## clean (10-10)-oriented AlN surface, F atom (bonded to B) of intact adsorbed BF3, surface coverage 1.08 nm⁻²
r2SCAN ΔSCF on r2SCAN+rVV10 geometries results
remark: not checked against measurements; at best metastable, as a reacted form is lower; a bond of the surface opens
core-level F 1s binding-energy shift (relative to F bonded to B in gaseous BF3): -3.76 eV
initial-state part of the F 1s shift (relative to F bonded to B in gaseous BF3): -1.84 eV
final-state (screening) part of the F 1s shift (relative to F bonded to B in gaseous BF3): -1.92 eV

## wurtzite GaN (P63mc), Cd on Ga's site next to F on N's site, charge +1, atom: F with 3 Ga at 2.12 to 2.18 Å and 1 Cd at 2.39 Å, part of the defect
HSE06 ΔSCF on r2SCAN geometries results
remark: such values missed their lab check, which had only other elements
core-level F 1s binding-energy shift (relative to F on N's site at charge +2): -0.38 eV

## bare monoclinic-phase HfO2 (-111) substrate, F atom (in F4W; bonded to W; F-W 1.85 Å) of the adsorbed product of the step WF5* → WF4* + F* (earlier: WF6 dissociates at its bond to F), surface coverage 0.76 nm⁻²
HSE06 ΔSCF on r2SCAN+rVV10 geometries results
remark: not checked against measurements; the product may have lower forms; less sure, as electrons probably drifted into a level that the hole pulls down
core-level F 1s binding-energy shift (relative to F bonded to W in gaseous WF6): -2.78 eV

## pristine Ta(110), F atom (in F4W; bonded to W) of reacted WF6 (split into F4W (on Ta) and 2 × F (on Ta)), surface coverage 0.81 nm⁻²
r2SCAN ΔSCF on r2SCAN+rVV10 geometries results
remark: not checked against measurements; other products may be lower
core-level F 1s binding-energy shift (relative to F bonded to W in gaseous WF6, after adding the adsorbate-free surface's work function): -4.14 eV
initial-state part of the F 1s shift (relative to F bonded to W in gaseous WF6, after adding the adsorbate-free surface's work function): -1.30 eV
final-state (screening) part of the F 1s shift (relative to F bonded to W in gaseous WF6, after adding the adsorbate-free surface's work function): -2.84 eV

## pristine Rh(111), F atom (bonded to C; F-C 1.35 Å; one of 4 alike) of intact adsorbed hexafluorobutadiene, surface coverage 1.01 nm⁻²
PBEsol ΔSCF on r2SCAN+rVV10 geometries results
remark: not checked against measurements
core-level F 1s binding-energy shift (relative to F bonded to C in gaseous C4F6, F-C 1.31 Å, after adding the adsorbate-free surface's work function): -4.03 eV

## TiN(111) with a full NH adlayer extending the nitrogen sublattice, F atom (bonded to Ti of the surface; one of 2 alike) of reacted ClF3 (split into ClF2 (on Ti) and F (on Ti)), surface coverage 1.08 nm⁻²
RPBE ΔSCF on r2SCAN+rVV10 geometries results
remark: not checked against measurements; an idealized termination; other products may be lower
core-level F 1s binding-energy shift (relative to F bonded to Cl in gaseous ClF3, a mean over 3 such atoms, after adding the adsorbate-free surface's work function): -6.55 eV

## clean (110)-oriented GaAs surface, F atom (bonded to Ga of the surface) of reacted ClF3 (split into Cl (on As), F (on As) and 2 × F (on Ga)), surface coverage 0.74 nm⁻²
r2SCAN ΔSCF on r2SCAN+rVV10 geometries results
remark: not checked against measurements; other products may be lower
core-level F 1s binding-energy shift (relative to F bonded to Cl in gaseous ClF3, a mean over 3 such atoms): -4.41 eV
initial-state part of the F 1s shift (relative to F bonded to Cl in gaseous ClF3, a mean over 3 such atoms): -2.58 eV
final-state (screening) part of the F 1s shift (relative to F bonded to Cl in gaseous ClF3, a mean over 3 such atoms): -1.83 eV

## Si(100)-(2×1) with the dangling bond of every dimer atom saturated by one H, F atom (in C4F5; bonded to C; F-C 1.36 Å) of reacted hexafluorobutadiene (split into C4F5 (on Si) and F (on Si)), surface coverage 0.85 nm⁻²
PBEsol ΔSCF on r2SCAN+rVV10 geometries results
remark: not checked against measurements; other products may be lower
core-level F 1s binding-energy shift (relative to F bonded to C in gaseous C4F6, F-C 1.35 Å): -1.96 eV

## bare θ-TaN(0001), ending in Ta, F atom (in F4Mo; bonded to Mo, and to Ta of the surface; one of 2 alike) of reacted MoF6 (split into F4Mo (on Ta) and 2 × F (on Ta)), coverage 1.12 per nm²
PBEsol ΔSCF on r2SCAN+rVV10 geometries results
remark: not checked against measurements; the surface is metastable, as it has a lower form; other products may be lower
core-level F 1s binding-energy shift (relative to F bonded to Mo in gaseous MoF6, after adding the adsorbate-free surface's work function): -2.83 eV

## sapphire (aluminum oxide), F_O-Zr_Al complex, charge -2, atom: F with 2 Al at 1.81 to 1.93 Å, 5 O at 2.17 to 2.36 Å and 1 Zr at 2.20 Å, part of the defect
r2SCAN ΔSCF results
remark: such values missed their lab check, which had only other elements
core-level F 1s binding-energy shift (relative to F on O's site at charge +1): -4.38 eV
initial-state part of the F 1s shift (relative to F on O's site at charge +1): -4.20 eV
final-state (screening) part of the F 1s shift (relative to F on O's site at charge +1): -0.18 eV

## pristine W(110), F atom (bonded to N; one of 3 alike) of intact adsorbed NF3, surface coverage 0.88 nm⁻²
r2SCAN ΔSCF on r2SCAN+rVV10 geometries results
remark: not checked against measurements; at best metastable, as a reacted form is lower
core-level F 1s binding-energy shift (relative to F bonded to N in gaseous NF3, after adding the adsorbate-free surface's work function): -3.88 eV
initial-state part of the F 1s shift (relative to F bonded to N in gaseous NF3, after adding the adsorbate-free surface's work function): 0.64 eV
final-state (screening) part of the F 1s shift (relative to F bonded to N in gaseous NF3, after adding the adsorbate-free surface's work function): -4.52 eV

## bixbyite indium(III) oxide, Hf_In-F_i complex, charge 0, on the In site with 6 O at 2.13 to 2.23 Å, atom: F with 1 Hf at 2.10 Å, 2 In at 2.21 to 2.27 Å and 6 O at 2.35 to 2.69 Å, part of the defect
HSE06 ΔSCF on r2SCAN geometries results
remark: such values missed their lab check, which had only other elements
core-level F 1s binding-energy shift (relative to F on O's site at charge +1): -1.24 eV

## pristine Cu(111), F atom (bonded to P; one of 3 alike) of intact adsorbed PF3, surface coverage 1.14 nm⁻²
RPBE ΔSCF on r2SCAN+rVV10 geometries results
remark: not checked against measurements
core-level F 1s binding-energy shift (relative to F bonded to P in gaseous PF3, after adding the adsorbate-free surface's work function): -2.27 eV

## bare monoclinic-phase ZrO2 (-111) substrate, F atom (bonded to C; one of 3 alike) of intact adsorbed CF4, surface coverage 0.75 nm⁻²
r2SCAN ΔSCF on r2SCAN+rVV10 geometries results
remark: not checked against measurements
core-level F 1s binding-energy shift (relative to F bonded to C in gaseous CF4): -0.26 eV
initial-state part of the F 1s shift (relative to F bonded to C in gaseous CF4): 0.80 eV
final-state (screening) part of the F 1s shift (relative to F bonded to C in gaseous CF4): -1.06 eV

## bare NiSi(010), in the setting Pnma, whose b is the shortest axis, F atom (bonded to Ta, and to Ni of the surface) of intact adsorbed TaF5, coverage 0.89 per nm²
r2SCAN ΔSCF on r2SCAN+rVV10 geometries results
remark: not checked against measurements; the thin slab distorts; the surface is metastable, as it has a lower form; partly dissociated, with a bond stretched by over 18%; at best metastable, as a reacted form is lower
core-level F 1s binding-energy shift (relative to F bonded to Ta in gaseous TaF5, a mean over 5 such atoms, after adding the adsorbate-free surface's work function): -3.36 eV
initial-state part of the F 1s shift (relative to F bonded to Ta in gaseous TaF5, a mean over 5 such atoms, after adding the adsorbate-free surface's work function): -0.55 eV
final-state (screening) part of the F 1s shift (relative to F bonded to Ta in gaseous TaF5, a mean over 5 such atoms, after adding the adsorbate-free surface's work function): -2.81 eV

## ZnO(10-10) (wurtzite, clean surface), F atom (in F5Mo; bonded to Mo, and to Zn of the surface; F-Mo 2.01 Å, F-surface Zn 1.94 Å) of reacted MoF6 (split into F5MoO (with O from the slab, on Zn) and F (on Zn)), surface coverage 0.75 nm⁻²
r2SCAN ΔSCF on r2SCAN+rVV10 geometries results
remark: not checked against measurements; other products may be lower
core-level F 1s binding-energy shift (relative to F bonded to Mo in gaseous MoF6): -2.28 eV
initial-state part of the F 1s shift (relative to F bonded to Mo in gaseous MoF6): -1.48 eV
final-state (screening) part of the F 1s shift (relative to F bonded to Mo in gaseous MoF6): -0.80 eV

## alpha-quartz germania (P3121), F_O-V_O complex, charge +1, atom: F with 1 Ge at 1.74 Å, part of the defect
HSE06 ΔSCF on r2SCAN geometries results
remark: such values missed their lab check, which had only other elements
core-level F 1s binding-energy shift (relative to F on O's site at charge +1): -1.96 eV

## bare Al(111), F atom (in F4Mo; bonded to Mo, and to Al of the surface; one of 3 alike) of reacted MoF6 (split into F4Mo (on Al) and 2 × F (on Al)), coverage 0.91 per nm²
RPBE ΔSCF on r2SCAN+rVV10 geometries results
remark: not checked against measurements; other products may be lower
core-level F 1s binding-energy shift (relative to F bonded to Mo in gaseous MoF6, after adding the adsorbate-free surface's work function): -3.89 eV

## alpha-SnO (P4/nmm), F on O's site next to Na on Sn's site, charge 0, atom: F with 1 Na at 2.22 Å, 3 Sn at 2.33 to 2.39 Å and 4 O at 2.62 to 2.77 Å, part of the defect
HSE06 ΔSCF on r2SCAN geometries results
remark: such values missed their lab check, which had only other elements
core-level F 1s binding-energy shift (relative to F on O's site at charge +1): -0.36 eV

## amorphous SiO2 with 4.1 F per nm², F atom (in CF2; bonded to C; one of 2 alike) of reacted CF2 (inserted into a surface Si-O bond), coverage 0.69 per nm²
r2SCAN ΔSCF on r2SCAN+rVV10 geometries results
remark: not checked against measurements; one small patch, and a learned potential made the glass; the surface is metastable, as it has a lower form; other products may be lower
core-level F 1s binding-energy shift (relative to F bonded to C in gaseous CF2): -2.63 eV
initial-state part of the F 1s shift (relative to F bonded to C in gaseous CF2): -1.13 eV
final-state (screening) part of the F 1s shift (relative to F bonded to C in gaseous CF2): -1.50 eV

## (111)-oriented CoSi2 with a bare surface ending in the atomic planes Si, Co, Si, F atom (in FS; bonded to S) of reacted SF4 (split into FS (on Co and Si) and 3 × F (on Si)), surface coverage 0.91 nm⁻²
PBEsol ΔSCF on r2SCAN+rVV10 geometries results
remark: not checked against measurements; other products may be lower
core-level F 1s binding-energy shift (relative to F bonded to S in gaseous SF4, a mean over 4 such atoms, after adding the adsorbate-free surface's work function): -4.29 eV

## Mo(110), with half a layer of O in threefold hollows (2×1), F atom (bonded to 2 Mo of the surface) of reacted ClF3 (split into Cl (on Mo) and 3 × F (on Mo)), coverage 0.89 per nm²
PBEsol ΔSCF on r2SCAN+rVV10 geometries results
remark: not checked against measurements; other products may be lower
core-level F 1s binding-energy shift (relative to F bonded to Cl in gaseous ClF3, a mean over 3 such atoms, after adding the adsorbate-free surface's work function): -3.77 eV

## clean (100) surface of germanium with p(2×2) ordering of buckled dimers, F atom (bonded to C; F-C 1.34 Å; one of 2 alike) of intact adsorbed hexafluorobutadiene, surface coverage 0.78 nm⁻²
PBEsol ΔSCF on r2SCAN+rVV10 geometries results
remark: not checked against measurements
core-level F 1s binding-energy shift (relative to F bonded to C in gaseous C4F6, F-C 1.35 Å): -1.75 eV